Simulation summary

r2SCAN+rVV10 gives Sr2Pd2Sn (space group Fdd2, #43) a density of 6.62 g/cm³, an energy above competing phases of -16 meV/atom, a cohesive energy of 4.03 eV/atom and a states at Fermi level of 0.09 per eV per atom.
r2SCANh gives Ag4Ga3Rh(SO4)8 (space group C2/m, #12) a density of 4.25 g/cm³ and an energy above competing phases of 1 meV/atom.
r2SCAN+rVV10 gives SnSb4Te7 (space group P-3m1, #164) a density of 6.36 g/cm³, an energy above competing phases of 0 meV/atom and a cohesive energy of 2.84 eV/atom.
r2SCAN meta-GGA predicts that Y2AlTe (space group R-3m, #166) has a density of 4.88 g/cm³, an energy above competing phases of 147 meV/atom, a cohesive energy of 4.44 eV/atom and a states at Fermi level of 0.38 per eV per atom.
r2SCAN meta-GGA gives SrCuN (space group Pnma, #62) a density of 5.15 g/cm³, an energy above competing phases of -45 meV/atom and a cohesive energy of 4.04 eV/atom.
r2SCAN meta-GGA predicts that Mg7Pt2Au2 (space group Imm2) has a density of 7.93 g/cm³, an energy above competing phases of 14 meV/atom, a cohesive energy of 3.39 eV/atom and a states at Fermi level of 0.30 per eV per atom.
DFT-LDA predicts that HfNb3C4 (space group Pm-3m) has a density of 9.46 g/cm³, an energy above competing phases of 12 meV/atom and a states at Fermi level of 0.32 per eV per atom.
r2SCAN meta-GGA gives Mn4FeGe (space group Cm, #8) a density of 7.24 g/cm³, an energy above competing phases of 86 meV/atom, a cohesive energy of 3.60 eV/atom and a states at Fermi level of 0.55 per eV per atom.
As measured, CsBiGeS4 (monoclinic) has a density of 4.482 g/cm³ (153 K, calculated from X-ray cell). r2SCAN+rVV10 predicts that CsBiGeS4 (space group P2_1/c, #14) has a density of 4.55 g/cm³, an energy above competing phases of -20 meV/atom and a cohesive energy of 3.61 eV/atom.
r2SCAN+rVV10 predicts that Y4AlN3 (space group P6_3/mmc, #194) has a density of 5.08 g/cm³, an energy above competing phases of 88 meV/atom, a cohesive energy of 6.01 eV/atom and a states at Fermi level of 0.25 per eV per atom.
r2SCAN meta-GGA gives Sc2Zr3N4 (space group C2/m, #12) a density of 5.85 g/cm³, an energy above competing phases of 48 meV/atom, a cohesive energy of 6.76 eV/atom and a states at Fermi level of 0.27 per eV per atom.
r2SCAN meta-GGA predicts that Sc3SiS2 (space group Immm, #71) has a density of 3.36 g/cm³, an energy above competing phases of 10 meV/atom, a cohesive energy of 5.48 eV/atom and a states at Fermi level of 0.29 per eV per atom.
r2SCAN+U+rVV10 predicts that SnVO4 (space group I4_1md, #109) has a density of 5.94 g/cm³ and an energy above competing phases of 40 meV/atom.
r2SCAN meta-GGA predicts that TiCl (space group Fm-3m, #225) (NM calculation) has a density of 4.45 g/cm³, a cohesive energy of 3.33 eV/atom and a states at Fermi level of 1.23 per eV per atom.
r2SCAN+D4 predicts that Li4F3 (space group R-3m) has a density of 2.11 g/cm³, an energy above competing phases of 56 meV/atom and a states at Fermi level of 0.05 per eV per atom.
r2SCAN+rVV10 predicts that SrCd2 (space group P6/mmm, #191) has a density of 5.99 g/cm³, a cohesive energy of 1.88 eV/atom and a states at Fermi level of 0.688 per eV per atom.
HSEsol gives Zn8Ge8BiSb15 (space group C2, #5) a density of 5.84 g/cm³ and an energy above competing phases of 27 meV/atom.
r2SCAN meta-GGA predicts that BaLa2PdO5 (space group P4/mbm, #127) has a density of 7.09 g/cm³, an energy above competing phases of -27 meV/atom and a cohesive energy of 6.03 eV/atom.
r2SCAN+rVV10 predicts that chalcopyrite MgSiAs2 (space group I-42d, #122) has a density of 3.63 g/cm³, an energy above competing phases of -22 meV/atom and a cohesive energy of 3.60 eV/atom.
r2SCAN meta-GGA predicts that TiPd2Cu (space group Pmmn) has a density of 9.54 g/cm³, an energy above competing phases of 15 meV/atom, a cohesive energy of 4.71 eV/atom and a states at Fermi level of 0.49 per eV per atom.
r2SCAN meta-GGA predicts that Zr2MoIn (space group P4/mmm, #123) has a density of 7.98 g/cm³, an energy above competing phases of 9 meV/atom, a cohesive energy of 5.13 eV/atom and a states at Fermi level of 0.55 per eV per atom.
r2SCAN meta-GGA predicts that LiHf2N3 (space group Cmcm, #63) has a density of 8.36 g/cm³, an energy above competing phases of 116 meV/atom and a cohesive energy of 6.44 eV/atom.
r2SCAN meta-GGA predicts that ThCr2Ge2C (space group P4/mmm, #123) has a density of 8.86 g/cm³, an energy above competing phases of 60 meV/atom, a cohesive energy of 5.09 eV/atom and a states at Fermi level of 0.51 per eV per atom.
r2SCAN+rVV10 predicts that Ba2Lu2O5 (space group Ima2) has a density of 7.35 g/cm³, an energy above competing phases of 49 meV/atom and a cohesive energy of 6.48 eV/atom.